Q: What does PBEsol give for TiNbO₄ (#65)?
A: The electronic DOS in a window of about ±0.2 eV centered on the Fermi energy is 0.577 states/eV per atom.